DFT results

[rVV10] octafluoronaphthalene (C10F8), 1.5 GPa (remark: doubtful): electron band mass = 6.08 m_0
[GGA-PBEsol] Li4Sn2S5O (Cm) (remark: doubtful): average high-frequency dielectric constant = 5.370, orientationally averaged refractive index in the long-wavelength limit = 2.317
[GW (G₀W₀@r²SCAN)] Mg10N4SeS3 (P1): calculated energy gap = 2.63 eV
[rVV10+SOC] Mg4NiSTe4 (I-4): magnetization M = 0.20 μB per atom
[LDA] In2Al3P5 (indium aluminum phosphide) (R3m), +2% equibiaxial strain in (0001), other strain components zero: electron band mass = 0.36 m_0
[r²SCAN] Ta5NbSi4 (tantalum niobium silicide) (P4/m): average volume per atom = 15.7 Å3/atom
[HSE06+D3] C7H9N (C2/c), 6 GPa: lowest optical-branch frequency at the BZ center (negative for an imaginary mode) = 65.26 cm^-1
[evGW@r²SCAN] InGaAl8As4P6 (Pm), ε_biax = +1.5% in the (001) plane: calculated smallest direct gap = 2.154 eV
[r²SCAN] rhombohedral CdSnO3, 6 GPa: cell parameter a = 5.448 Å, unit-cell parameter c = 14.73 Å, density = 7.343 g/cm3, mean distance to the closest neighbouring atom = 2.071 Å, ⟨dNN⟩ (Sn site, 6-fold coordination) = 2.070 Å; vs measured: CdSnO3 (ilmenite, R-3) at ambient pressure: a = 5.453, c = 14.96 Å (298 K); CdSnO3 (perovskite type, Pnma) at ambient pressure: density = 7.615 g/cm³ (X-ray cell volume)
[PET-OMat-S (machine-learned potential)] Na2LiCu3Ge6 (sodium lithium copper germanide) (R32) (remark: without LO-TO splitting): ω_max(Γ) = 234 cm^-1
[r²SCAN+D3(BJ)] AsFCl2 (Cm), 4 GPa (remark: doubtful: it relaxed to a cell whose proportions differ from the given one's by over 8%): mh* (harmonic average over directions) = 1.175 m_0
[HSE] InGa3Al4N8 (P3m1), +0.75% uniaxial strain along [0001]: average volume per atom = 11.4 Å3/atom
[r²SCAN] CuPt-ordered In2AsSb (R3m): average volume per atom = 31.8 Å3/atom
[M06-SX] V4Mo3Ru2 intermetallic (P-3m1): density of states N(E) averaged over approximately EF ± 0.2 eV = 0.348 states/eV per atom
[PET-OMAD-S (machine-learned potential)] MgCoNi3O8 (R-3m), +1.5% biaxial strain in the (11-20) plane: average volume per atom = 10.3 Å3/atom
[r²SCAN+D3(BJ)] CH4N2O (Pnma), 4 GPa (remark: doubtful: two programs disagree under rVV10): calculated smallest direct gap = 5.602 eV